DFT results

Within optB88-vdW//rev-vdW-DF2, the surface reaction AlH(CH3)2Br(ads) + TiBr3(ads) → Ti(CH3)Br3(ads) + AlH(CH3)Br(ads) on Al-terminated Al3Ti(110) (remark: this method puts whole depositions too far uphill; the program warned about an electronic state) is found to have a reaction energy for separately adsorbed reactants and products of -0.33 eV. Within PBE0-D3(BJ), gaseous NiCl is found to have a Ni-Cl bond length (central atom to ligand) of 2.056 Å, an IAO atomic charge at the Ni center of 0.58 e and a q_Bader(Ni), central atom of 0.56 e. Within r2SCAN, a Cl interstitial defect in tetragonal Al3 Os2 (I4/mmm, tetragonal) is found to have a defect relaxation volume (245-site supercell) of 21.8 Å³, a shortest defect–Al distance of 2.18 Å and a Bader charge on the Cl point-defect atom of -1.04 e. the HfO2 (011) surface (monoclinic, bulk space group P21/c) (with water at a chemical potential of -1.5 eV from a free molecule's energy at 0 K, lowest termination found) was studied in r2SCAN+rVV10 (remark: this method missed its lab check), where its surface energy equals 1.57 J/m². Within optB88-vdW//r2SCAN+rVV10, the reaction MoCl5 → MoCl4* + Cl* at a full inhibitor layer of acetone (bound by acetone → C3H5O* + ½ H2; 4.6 per nm²), less one molecule per cell, on pristine Mo(110) (cell footprint 1.54 nm²) (remark: not checked against measurements; from a constrained structure, not a true saddle; other bonds change too; the inhibitors move aside, over an unknown barrier) is found to have a ΔE‡ relative to the separated reactants of -3.36 eV and an E_a from the adsorbed state of 1.06 eV. The removal of one surface atom as InBr3(g) on surface of amorphous InGaZnO4, initially clean, with HBr adsorbed at an areal density of 7.7 nm⁻² (simulation cell with a 1.16 nm² cross-section parallel to the surface) was studied in RPBE//r2SCAN+rVV10 (remark: not checked against measurements; a rebuilt layer, which a real surface needn't reach; an upper bound; one patch of a glass that a learned potential made), where its lowest removal energy found among the sites, with any ligands supplied by the surface equals 0.63 eV. Within r2SCAN, a (42-63) twin boundary in TaN with the WC structure (remark: not checked against measurements; a lower structure may exist) is found to have a work of separation relative to the crystal's relaxed free surfaces of 3.68 J m-2. Within ωB97M-V//r2SCAN+rVV10 with a CCSD(T) cluster correction, the reaction GeH2(g) + H* → GeH3* (insertion in a surface bond) at a surface Ge atom next to Ge on Si(001) surface with a 2×1 surface unit cell and H termination (cell cross-section 2.36 nm² parallel to the surface) (remark: not checked against measurements) is found to have an activation barrier from the adsorbed state of 0.26 eV, a ΔE_TS with reactants at infinite separation as reference of -0.64 eV, a reverse barrier from an intermediate of 1.60 eV and an overall barrier height, largest energy difference between any state and a later, higher one of 0.26 eV.